Calculated properties

## tin replacing germanium or silicon at the interface of CoSi$_2$(001) on Si$_{0.5}$Ge$_{0.5}$(001), incorporated dose: 0.81x10^14 at/cm2
r²SCAN results
remark: an idealized interface; this method failed its lab check
change in n-type Schottky barrier height (doped − undoped): 0.00 eV

## I4/mmm In(001) on P42/nmc ZrO2(001)
r2SCAN+rVV10 results
remark: this method failed a lab check: work of separation
work of separation: 0.39 J/m^2

## Pt2Si on GaSb(001)
r²SCAN results
interface energy E$_{int}$: 0.63 J/m^2

## PtAl2 on AlAs(001)
r2SCAN with HSE06 band edges results
remark: this method failed its lab check
Schottky barrier height for electrons: 0.72 eV
Schottky barrier height for holes: 1.28 eV

## HfSe$_3$(001)/B$_6$P(10$\bar{1}$1) heterojunction
r2SCAN+rVV10 with HSE06 band edges results
valence band offset E$_v$(film) − E$_v$(substrate): 1.18 eV
conduction band offset E$_c$(film) − E$_c$(substrate): -1.20 eV

## InGaP$_2$(112) [zincblende (110)] on AlGaN$_2$(100) [wurtzite (11-20)]
r2SCAN+rVV10 results
work of separation: 1.29 J/m^2
shortest interatomic distance across the interface: 1.80 angstrom
interface dipole potential: 0.15 eV

## W$_5$Si$_3$/diamond(100) contact
r2SCAN with HSE06 band edges results
remark: this method failed its lab check
Schottky barrier height for electrons: 4.30 eV
Schottky barrier height for holes: 1.00 eV

## I4/mmm Pt2Si(112) on P4/nmm SrHCl(001)
r2SCAN+rVV10 results
remark: this method failed a lab check: work of separation
work of separation: 0.36 J/m^2

## SiC$_2$N$_4$(100) (distorted by relaxation) on Nb(100)
r2SCAN+rVV10 results
remark: this method missed its lab check
ion-clamped dielectric constant of the film's bulk crystal perpendicular to the film plane: 2.49

## Hf$_{0.6}$Al$_{0.4}$O$_{1.8}$/AlGaAs$_2$ interface
r2SCAN with hybrid band edges results
remark: a learned potential made the glass; this method failed its lab check
conduction band offset (insulator relative to the semiconductor): 1.613 eV
valence band offset (barrier for holes): 3.233 eV

## 1L-CdPSe$_3$/1L-PtSe$_2$
r2SCAN+rVV10 results
interlayer adhesion energy: 13.62 meV/Å²
d$_{int}$: 3.491 angstrom
interface dipole energy: -0.107 eV

## BaS$_3$(001)/Sc$_2$O$_3$(100) heterojunction
r2SCAN+rVV10 with HSE06 band edges results
valence band offset E$_v$(film) − E$_v$(substrate): 1.86 eV
conduction band offset E$_c$(film) − E$_c$(substrate): -1.37 eV

## MoSi2 on ZnO(0001)
r2SCAN with HSE06 band edges results
remark: this method failed its lab check
Schottky barrier height for electrons: -0.99 eV
Schottky barrier height for holes: 3.49 eV

## α-FeSi2 on Si(001), with segregated Bi
r²SCAN results
interface energy E$_{int}$: 1.27 J/m^2

## Fd-3m MgAl2O4(110) on Im-3m Ta(110)
r2SCAN+rVV10 results
remark: an idealized interface; this method failed its lab check
relaxed-ion inverse interface capacitance: -4.3 m²/F
added EOT (electronic + ionic response): -1.5 angstrom

## film of TaN(11$\bar{2}$0) [P$\bar{6}$2m] on MgCN$_2$(11$\bar{2}$0)
r2SCAN+rVV10 with HSE06 band edges results
remark: this method failed a lab check: a barrier's change between two metals on one substrate
Schottky barrier height for electrons: 4.03 eV
Schottky barrier height for holes: 0.99 eV

## monolayer BiOCl on NbC(100)
r2SCAN+rVV10 with HSE06 band edges results
remark: this method failed a lab check: a barrier's change between two contacts, against spectra
Schottky barrier height for holes: 3.96 eV

## YAg(111) on Cu$_2$CdSiTe$_4$(001)
r2SCAN+rVV10 results
shortest interatomic distance across the interface: 2.76 angstrom
interface dipole potential: -1.97 eV

## Cmce Bi2TeO6(010) on I4/mmm Sr2ZnN2(001)
r2SCAN+rVV10 results
work of separation: 1.56 J/m^2
shortest interatomic distance across the interface: 2.54 angstrom
interface dipole potential: 3.90 eV

## P63/mmc SrCuAs(10-12) on Pnma BeAl2O4(100)
r2SCAN+rVV10 with HSE06 band edges results
valence band offset E$_v$(film) − E$_v$(substrate): 4.32 eV
conduction band offset E$_c$(film) − E$_c$(substrate): -3.56 eV

## I4/mcm CuAl2(101) on Fm-3m MgO(100)
r2SCAN+rVV10 results
shortest interatomic distance across the interface: 1.91 angstrom
interface dipole potential: 2.39 eV

## I-42m Zr3GeO8(001) on P42/mnm Bi2MgO6(100)
r2SCAN+rVV10 results
work of separation: 1.49 J/m^2
shortest interatomic distance across the interface: 2.11 angstrom
interface dipole potential: 1.30 eV

## ZrAl$_3$/Ge(110) contact
r2SCAN with HSE06 band edges results
remark: this method failed its lab check
Schottky barrier height for electrons: 0.34 eV
Schottky barrier height for holes: 0.31 eV

## InGaO$_3$(0001) on Th$_3$N$_4$(0001)
r2SCAN+rVV10 results
work of separation: 1.46 J/m^2
shortest interatomic distance across the interface: 1.87 angstrom
interface dipole potential: -0.26 eV